BEEF-vdW gives Al2BiSbTe4 (#10) a formation energy per atom of -0.06 eV/atom. GGA-PBEsol gives HgZn2SSe2 (P3m1) a formation energy per atom of -0.52 eV/atom. r2SCAN+rVV10 gives Ge2In2Te5 (#164) a formation energy per atom of -0.23 eV/atom. PET-OMat-S (machine-learned potential) gives CsHgSb (R3m) a formation energy per atom of -0.32 eV/atom.